{"formula": "orthorhombic ordered W0.25Mo0.75O2", "sg": "Pmm2", "xc": "GGA-PBEsol", "calculated min. direct gap [eV]": 1.401}
{"formula": "InNO4", "sg": "P3221", "case": "-2% uniaxial strain along [11-20]", "xc": "HSE06@PBE", "calculated min. direct gap [eV]": 3.802}
{"formula": "tetragonal strontium titanium tin oxide (Sr2TiSnO6)", "sg": "P4/mmm", "case": "pressurized to 4 GPa", "xc": "LAK", "calculated min. direct gap [eV]": 3.534}
{"formula": "2H-AgCoO2", "sg": "P63/mmc", "xc": "HSE", "remark": "doubtful: the step to a band edge, which was taken from another method's bands, may not hold here", "calculated min. direct gap [eV]": 3.087}